DFT results

crystal; space group; theory; modulus of rigidity [GPa]; Young's modulus E [GPa]
Zr3ZnS; Cmcm; r2SCAN meta-GGA; 39; 106
La3YO6; R-3; r2SCAN meta-GGA; 46; 122
ordered Sn₀.₅Ge₀.₅O₂; P2/c; r2SCAN meta-GGA; 112; 290
Zr₄Cr₄Si₇; I4/mmm; r2SCAN meta-GGA; 105; 250